Simulation summary

T-YTaO4 [I41/a], holes
functional: HSE06 with spin–orbit coupling
thermopower at 600 K for a doping level of 1e+18 cm⁻³: 804 μV K⁻¹
thermopower at 600 K for a doping level of 1e+19 cm⁻³: 606 μV K⁻¹
thermopower at 600 K for a doping level of 1e+20 cm⁻³: 408 μV K⁻¹
thermopower at 600 K for a doping level of 1e+21 cm⁻³: 213 μV K⁻¹

HfCaO<sub>3</sub> [R-3], holes
functional: HSE06 with spin–orbit coupling
thermopower at 600 K for a doping level of 1e+18 cm⁻³: 855 μV K⁻¹
thermopower at 600 K for a doping level of 1e+19 cm⁻³: 657 μV K⁻¹
thermopower at 600 K for a doping level of 1e+20 cm⁻³: 459 μV K⁻¹
thermopower at 600 K for a doping level of 1e+21 cm⁻³: 261 μV K⁻¹

BiAgSr<sub>2</sub> [Fm-3m], electrons
functional: r²SCAN with spin–orbit coupling
remark: The undoped crystal's own electrons and holes change the coefficient by 10 μV/K or more up to 10¹⁹ per cm³ at 300 K, up to 10²⁰ at 600 K and up to 10²⁰ at 900 K, and the second set's often at heavier doping and lower temperature too. Those values hang on the gap, and on giving electrons and holes the same relaxation time. r2SCAN usually makes a gap too narrow. HSE06 gives these bands a gap of 0.04 eV
thermopower at 600 K for a doping level of 1e+18 cm⁻³: -36 μV K⁻¹
thermopower at 600 K for a doping level of 1e+19 cm⁻³: -71 μV K⁻¹
thermopower at 600 K for a doping level of 1e+20 cm⁻³: -189 μV K⁻¹
thermopower at 600 K for a doping level of 1e+21 cm⁻³: -90 μV K⁻¹

MoO<sub>3</sub> [Cmcm], holes
functional: HSE06 with spin–orbit coupling
thermopower at 600 K for a doping level of 1e+18 cm⁻³: 783 μV K⁻¹
thermopower at 600 K for a doping level of 1e+19 cm⁻³: 584 μV K⁻¹
thermopower at 600 K for a doping level of 1e+20 cm⁻³: 386 μV K⁻¹
thermopower at 600 K for a doping level of 1e+21 cm⁻³: 189 μV K⁻¹

WY<sub>2</sub>Ba<sub>3</sub>O<sub>9</sub> [P-3m1], holes
functional: r²SCAN with spin–orbit coupling
thermopower at 600 K for a doping level of 1e+18 cm⁻³: 794 μV K⁻¹
thermopower at 600 K for a doping level of 1e+19 cm⁻³: 596 μV K⁻¹
thermopower at 600 K for a doping level of 1e+20 cm⁻³: 400 μV K⁻¹
thermopower at 600 K for a doping level of 1e+21 cm⁻³: 220 μV K⁻¹

HgCdTe2 [P-4m2], holes
functional: r²SCAN with spin–orbit coupling
remark: The undoped crystal's own electrons and holes change the coefficient by 10 μV/K or more up to 10¹⁸ per cm³ at 300 K, up to 10¹⁹ at 600 K and up to 10¹⁹ at 900 K, and the second set's often at heavier doping and lower temperature too. Those values, of which some even have their sign reversed, hang on the gap, and on giving electrons and holes the same relaxation time. r2SCAN usually makes a gap too narrow. HSE06 gives these bands a gap of 0.45 eV
thermopower at 600 K for a doping level of 1e+18 cm⁻³: -58 μV K⁻¹
thermopower at 600 K for a doping level of 1e+19 cm⁻³: 220 μV K⁻¹
thermopower at 600 K for a doping level of 1e+20 cm⁻³: 164 μV K⁻¹
thermopower at 600 K for a doping level of 1e+21 cm⁻³: 58 μV K⁻¹

TlC3H2S [P-1], electrons
functional: r²SCAN with spin–orbit coupling
thermopower at 600 K for a doping level of 1e+18 cm⁻³: -616 μV K⁻¹
thermopower at 600 K for a doping level of 1e+19 cm⁻³: -420 μV K⁻¹
thermopower at 600 K for a doping level of 1e+20 cm⁻³: -241 μV K⁻¹
thermopower at 600 K for a doping level of 1e+21 cm⁻³: -97 μV K⁻¹

ZrSrGe<sub>2</sub>O<sub>7</sub> [C2], holes
functional: HSE06 with spin–orbit coupling
thermopower at 600 K for a doping level of 1e+18 cm⁻³: 775 μV K⁻¹
thermopower at 600 K for a doping level of 1e+19 cm⁻³: 577 μV K⁻¹
thermopower at 600 K for a doping level of 1e+20 cm⁻³: 380 μV K⁻¹
thermopower at 600 K for a doping level of 1e+21 cm⁻³: 190 μV K⁻¹

GaZnAgTe<sub>3</sub> [Cm], holes
functional: HSE06 with spin–orbit coupling
thermopower at 600 K for a doping level of 1e+18 cm⁻³: 536 μV K⁻¹
thermopower at 600 K for a doping level of 1e+19 cm⁻³: 343 μV K⁻¹
thermopower at 600 K for a doping level of 1e+20 cm⁻³: 175 μV K⁻¹
thermopower at 600 K for a doping level of 1e+21 cm⁻³: 50 μV K⁻¹

MgY<sub>2</sub>Te<sub>4</sub> [C2/m], holes
functional: r²SCAN with spin–orbit coupling
remark: The undoped crystal's own electrons and holes change the coefficient by 10 μV/K or more up to 10¹⁸ per cm³ at 900 K, and the second set's often at heavier doping and lower temperature too. Those values hang on the gap, and on giving electrons and holes the same relaxation time. r2SCAN usually makes a gap too narrow. HSE06 gives these bands a gap of 1.25 eV
thermopower at 600 K for a doping level of 1e+18 cm⁻³: 555 μV K⁻¹
thermopower at 600 K for a doping level of 1e+19 cm⁻³: 360 μV K⁻¹
thermopower at 600 K for a doping level of 1e+20 cm⁻³: 188 μV K⁻¹
thermopower at 600 K for a doping level of 1e+21 cm⁻³: 61 μV K⁻¹

monoclinic InSe, electrons
functional: HSE06 with spin–orbit coupling
thermopower at 600 K for a doping level of 1e+18 cm⁻³: -530 μV K⁻¹
thermopower at 600 K for a doping level of 1e+19 cm⁻³: -336 μV K⁻¹
thermopower at 600 K for a doping level of 1e+20 cm⁻³: -170 μV K⁻¹
thermopower at 600 K for a doping level of 1e+21 cm⁻³: -87 μV K⁻¹

GaAgTeS [Cc], electrons
functional: HSE06 with spin–orbit coupling
thermopower at 600 K for a doping level of 1e+18 cm⁻³: -342 μV K⁻¹
thermopower at 600 K for a doping level of 1e+19 cm⁻³: -160 μV K⁻¹
thermopower at 600 K for a doping level of 1e+20 cm⁻³: -50 μV K⁻¹

NiNbAs [Pnma], holes
functional: r²SCAN with spin–orbit coupling
remark: The undoped crystal's own electrons and holes change the coefficient by 10 μV/K or more up to 10²¹ per cm³ at 300 K, up to 10²¹ at 600 K and up to 10²¹ at 900 K, and the second set's often at heavier doping and lower temperature too. Those values, of which some even have their sign reversed, hang on the overlap, and on giving electrons and holes the same relaxation time. r2SCAN can close a real gap. HSE06 gives these bands no gap
thermopower at 600 K for a doping level of 1e+18 cm⁻³: 4 μV K⁻¹
thermopower at 600 K for a doping level of 1e+19 cm⁻³: 5 μV K⁻¹
thermopower at 600 K for a doping level of 1e+20 cm⁻³: 9 μV K⁻¹
thermopower at 600 K for a doping level of 1e+21 cm⁻³: 37 μV K⁻¹

SnBa<sub>2</sub>OF<sub>6</sub> [Cc], holes
functional: HSE06 with spin–orbit coupling
remark: The holes are so heavy that they may hop rather than move in bands, which the calculation assumes
thermopower at 600 K for a doping level of 1e+18 cm⁻³: 762 μV K⁻¹
thermopower at 600 K for a doping level of 1e+19 cm⁻³: 564 μV K⁻¹
thermopower at 600 K for a doping level of 1e+20 cm⁻³: 365 μV K⁻¹
thermopower at 600 K for a doping level of 1e+21 cm⁻³: 161 μV K⁻¹

Al<sub>2</sub>BiS<sub>4</sub> [P4/nnc], holes
functional: HSE06 with spin–orbit coupling
thermopower at 600 K for a doping level of 1e+18 cm⁻³: 698 μV K⁻¹
thermopower at 600 K for a doping level of 1e+19 cm⁻³: 500 μV K⁻¹
thermopower at 600 K for a doping level of 1e+20 cm⁻³: 303 μV K⁻¹
thermopower at 600 K for a doping level of 1e+21 cm⁻³: 118 μV K⁻¹

Sr-åkermanite (MgSr<sub>2</sub>Si<sub>2</sub>O<sub>7</sub>), holes
functional: HSE06 with spin–orbit coupling
thermopower at 600 K for a doping level of 1e+18 cm⁻³: 818 μV K⁻¹
thermopower at 600 K for a doping level of 1e+19 cm⁻³: 620 μV K⁻¹
thermopower at 600 K for a doping level of 1e+20 cm⁻³: 422 μV K⁻¹
thermopower at 600 K for a doping level of 1e+21 cm⁻³: 223 μV K⁻¹

Ga<sub>2</sub>AuCuS<sub>4</sub> [I-4], electrons
functional: HSE06 with spin–orbit coupling
thermopower at 600 K for a doping level of 1e+18 cm⁻³: -357 μV K⁻¹
thermopower at 600 K for a doping level of 1e+19 cm⁻³: -173 μV K⁻¹
thermopower at 600 K for a doping level of 1e+20 cm⁻³: -55 μV K⁻¹

SnMgAsP [Cc], holes
functional: r²SCAN with spin–orbit coupling
thermopower at 600 K for a doping level of 1e+18 cm⁻³: 609 μV K⁻¹
thermopower at 600 K for a doping level of 1e+19 cm⁻³: 414 μV K⁻¹
thermopower at 600 K for a doping level of 1e+20 cm⁻³: 237 μV K⁻¹
thermopower at 600 K for a doping level of 1e+21 cm⁻³: 106 μV K⁻¹

SnPtTe [Pca2<sub>1</sub>], electrons
functional: r²SCAN with spin–orbit coupling
remark: The undoped crystal's own electrons and holes change the coefficient by 10 μV/K or more up to 10¹⁹ per cm³ at 300 K, up to 10²⁰ at 600 K and up to 10²⁰ at 900 K, and the second set's often at heavier doping and lower temperature too. Those values, of which some even have their sign reversed, hang on the gap, and on giving electrons and holes the same relaxation time. r2SCAN usually makes a gap too narrow. HSE06 gives these bands a gap of 0.17 eV
thermopower at 600 K for a doping level of 1e+18 cm⁻³: 81 μV K⁻¹
thermopower at 600 K for a doping level of 1e+19 cm⁻³: 44 μV K⁻¹
thermopower at 600 K for a doping level of 1e+20 cm⁻³: -130 μV K⁻¹
thermopower at 600 K for a doping level of 1e+21 cm⁻³: -68 μV K⁻¹

ZrLi<sub>2</sub>F<sub>6</sub> [C2/c], holes
functional: HSE06 with spin–orbit coupling
remark: The holes are so heavy that they may hop rather than move in bands, which the calculation assumes
thermopower at 600 K for a doping level of 1e+18 cm⁻³: 823 μV K⁻¹
thermopower at 600 K for a doping level of 1e+19 cm⁻³: 625 μV K⁻¹
thermopower at 600 K for a doping level of 1e+20 cm⁻³: 427 μV K⁻¹
thermopower at 600 K for a doping level of 1e+21 cm⁻³: 230 μV K⁻¹

alpha-FeP<sub>4</sub>, holes
functional: r²SCAN with spin–orbit coupling
remark: The undoped crystal's own electrons and holes change the coefficient by 10 μV/K or more up to 10¹⁸ per cm³ at 900 K, and the second set's often at heavier doping and lower temperature too. Those values hang on the gap, and on giving electrons and holes the same relaxation time. r2SCAN usually makes a gap too narrow
thermopower at 600 K for a doping level of 1e+18 cm⁻³: 704 μV K⁻¹
thermopower at 600 K for a doping level of 1e+19 cm⁻³: 506 μV K⁻¹
thermopower at 600 K for a doping level of 1e+20 cm⁻³: 311 μV K⁻¹
thermopower at 600 K for a doping level of 1e+21 cm⁻³: 137 μV K⁻¹

HgMgSeS [R3m], holes
functional: HSE06 with spin–orbit coupling
thermopower at 600 K for a doping level of 1e+18 cm⁻³: 564 μV K⁻¹
thermopower at 600 K for a doping level of 1e+19 cm⁻³: 368 μV K⁻¹
thermopower at 600 K for a doping level of 1e+20 cm⁻³: 190 μV K⁻¹
thermopower at 600 K for a doping level of 1e+21 cm⁻³: 80 μV K⁻¹

h-InYO<sub>3</sub>, holes
functional: HSE06 with spin–orbit coupling
thermopower at 600 K for a doping level of 1e+18 cm⁻³: 804 μV K⁻¹
thermopower at 600 K for a doping level of 1e+19 cm⁻³: 606 μV K⁻¹
thermopower at 600 K for a doping level of 1e+20 cm⁻³: 408 μV K⁻¹
thermopower at 600 K for a doping level of 1e+21 cm⁻³: 212 μV K⁻¹

Al<sub>2</sub>ZnSe<sub>4</sub> [Fd-3m], holes
functional: r²SCAN with spin–orbit coupling
thermopower at 600 K for a doping level of 1e+18 cm⁻³: 731 μV K⁻¹
thermopower at 600 K for a doping level of 1e+19 cm⁻³: 533 μV K⁻¹
thermopower at 600 K for a doping level of 1e+20 cm⁻³: 334 μV K⁻¹
thermopower at 600 K for a doping level of 1e+21 cm⁻³: 136 μV K⁻¹